Computed values

PtSiS [Pc] by r2SCANh → volume 16.4 Å³/atom
HfIrSi [Pnma], nonmagnetic calculation by r2SCAN meta-GGA → density 14.07 g/cm³, cohesive energy 7.21 eV/atom, states at Fermi level 0.58 per eV per atom